We ran LAK on trigonal NbTi2S6 in #164 (pressure: 3 GPa) and found that its density of states within about 0.2 eV of the Fermi level is 0.316 states/eV per atom.